First-principles data

## C54 TiSi₂ with P substituted on Ti sites at the (113) twin boundary, one solute atom per 0.72 nm², substituted for Ti lying 0.2 Å from the boundary plane, a and c taken as the shortest and longest axes
r²SCAN results
remark: not checked against measurements; the solute relaxes over 1 Å off that site
segregation energy from a substitutional site in bulk TiSi2 (negative if bound): -2.46 eV

## Ti substituting for Si at the metastable form of the coincidence interface of C54 TiSi2(001) with N-terminated wurtzite AlN(000-1), substituting on the most open Si site, one antisite atom per 0.79 nm², matched at 4:9 surface cells, rotated by 0.1°, AlN strained by 2.5% and 1.9%, with a the shortest axis and c the longest
r²SCAN results
remark: not checked against measurements; an idealized interface, with no sites tried inside the AlN; the clean interface may be only metastable
segregation energy from a substitutional site in bulk TiSi2 (negative if bound): -1.87 eV